Calculated properties

Task: estimate the PET-OMat-S (machine-learned potential) result for barium copper phosphide (BaCu2P2) [P4/nmm, No. 129].
Answer: G_Hill 39.23 GPa, E_VRH 99.92 GPa, C11 118.3 GPa, C12 64.26 GPa, C13 52.40 GPa and C33 94.87 GPa